| compound | symmetry | case | functional | Ar–Zn nearest-neighbour bond length for charge +2 [angstrom] | Ar–Zn nearest-neighbour bond length for charge 0 [angstrom] |
|---|---|---|---|---|---|
| ZnInGaO4 | R3m | interstitial Ar | HSE06 | 2.42 | 2.34 |